First-principles data

crystal, symmetry, functional, result
La2GaSi, Amm2, r2SCAN, N_5d(E_F) of La in states/(eV·La atom) 0.69; N_4f(E_F) of La in states/(eV·La atom) 0.054; N_4s(E_F) of Ga in states/(eV·Ga atom) 0.013; N_4p(E_F) of Ga in states/(eV·Ga atom) 0.26; N_3p(E_F) of Si in states/(eV·Si atom) 0.10
Ca2RhCu2, Immm, r2SCAN, N_3d(E_F) of Ca in states/(eV·Ca atom) 0.26; N_4d(E_F) of Rh in states/(eV·Rh atom) 0.56; N_3d(E_F) of Cu in states/(eV·Cu atom) 0.11